Computed values

r2SCAN meta-GGA gives ordered In0.2Ga0.8Sb0.4As0.6 in Imm2 a density ρ of 5.450 g cm⁻³, a ⟨d_NN⟩ of 2.548 Å, a lattice parameter along the a axis of 4.196 Å, a unit-cell edge length b of 4.207 Å, a lattice constant c of 29.75 Å and a ⟨d_NN⟩ (Sb site, 4-fold coordination) of 2.659 Å.